First-principles data

At the DFT-PBEsol level, double perovskite ScBa2SbO6 (biaxially strained by +0.75% in the (001) plane) shows a static relative permittivity of 24.3. In the lab, unstrained ScBa2SbO6 (tetragonal) shows a static permittivity of 24.3 (at 1 MHz).
According to DFT-PBEsol, Cu2CdTiS4 (I-42m) (-1.5% uniaxial strain along [100], other dimensions held) has a strain energy of 1.391 meV per atom and an applied uniaxial stress (σ > 0 for tension) of -1.532 GPa.